First-principles data

crystal; space group; case; theory; remark; result
quartz-type GeO2; -; vacancy–phosphorus defect pair (VGe–PGe); DFT-HSE06; "the host may rearrange around P_Ge–v_Ge(+1); P_Ge–v_Ge can rearrange into a lower defect; shallow levels aren't counted"; highest stable charge 1 e
orthorhombic BiVO4; Pbcn, #60; antisite vanadium on the bismuth sublattice; DD-RSH-CAM; -; "transition level above valence band (-1/-2) 3.77 eV; transition level below conduction band (-1/-2) 0.74 eV"
monoclinic C12H22CaO14; C2, #5; -; DFT-HSE06; -; calculated layer band gap 6.24 eV
AsTeS3; P21/c; (011) surface, ending in S over Te; r2SCAN+rVV10; -; surface energy 0.3 J/m2
rutile SnO2; -; phosphorus interstitial migration, +3 charge state; DFT-r2SCAN; At the lowest form or the saddle a carrier is only weakly bound, and spreads over much of the supercell; "migration barrier (along [0 0 1]) 1.76 eV; upper bound on the migration barrier (in all three dimensions) 2.18 eV"
(010)-oriented monoclinic Sc2Se3 surface; C2/c, #15; ScSe2-terminated, with Sc2Se2 beneath, from the bulk band edges; DFT-HSE06; -; ionization energy 5.7 eV
rhombohedral CuAlP2Se6; R3, #146; self-localized hole; r2SCAN+rVV10; -; "trapping energy 0.57 eV; level above valence band 0.79 eV; distortion energy 0.22 eV"
orthorhombic PtSnSe; Pca2_1, #29; fluorine atom occupying a selenium lattice site (FSe), growth conditions most conducive to defect formation; r2SCAN with HSE06 band edges; further charges may be stable; "formation energy with Fermi level at valence band top (charge +1) 0.76 eV; formation energy with Fermi level at valence band top (charge 0) 1.40 eV"
GaAs; -; antisite arsenic on the gallium sublattice (AsGa); DD-RSH-CAM; -; "transition level above valence band (+2/+1) 0.53 eV; transition level below conduction band (+2/+1) 0.99 eV; transition level above valence band (+1/0) 0.91 eV; transition level below conduction band (+1/0) 0.62 eV"
tetragonal AlVO4; I-4, #82; missing oxygen atom (Va(O)), growth conditions most conducive to defect formation; r2SCAN with HSE06 band edges; further charges may be stable; formation energy with Fermi level in mid gap 3.76 eV
Sr2CoTaO6; Fm-3m; interstitial O, in the growth that favours it most; r2SCAN with HSE06 band edges; further charges may be stable; formation energy with Fermi level in mid gap 3.10 eV
rhombohedral Na3Ag3W2O6F6; R-3, #148; sulfur atom occupying a fluorine lattice site (SF); r2SCAN with HSE06 band edges; further charges may be stable; "unpaired electrons (charge 0) 1; unpaired electrons (charge -1) 0.00"
stannite copper zinc germanium sulfide; I-42m, No. 121; Tb substituting for Cu, in the growth that favours it most; r2SCAN with HSE06 band edges; further charges may be stable; formation energy with Fermi level in mid gap 3.20 eV
monoclinic In(NO3)3; Cc, #9; tin atom occupying an indium lattice site (SnIn); DFT-HSE06; -; "transition level above valence band (+1/-1) 2.72 eV; transition level below conduction band (+1/-1) 2.58 eV"
β-Si3N4; P6_3/m, #176; bismuth atom occupying a silicon lattice site (BiSi); r2SCAN with HSE06 band edges; -; "unpaired electrons (charge +1) 0.00; unpaired electrons (charge 0) 1; unpaired electrons (charge -1) 0.00; unpaired electrons (charge -2) 1; unpaired electrons (charge -3) 0.00"
trirutile-type Li2GeF6; -; sulfur atom occupying a fluorine lattice site (SF), Wyckoff 8j, x = 0.31, y = 0.31, z = 0.35; r2SCAN with HSE06 band edges; further charges may be stable; "transition level above valence band (+3/+2) 2.12 eV; transition level below conduction band (+3/+2) 6.70 eV; transition level above valence band (+2/+1) 3.11 eV; transition level below conduction band (+2/+1) 5.70 eV; transition level above valence band (+1/0) 3.37 eV; transition level below conduction band (+1/0) 5.44 eV"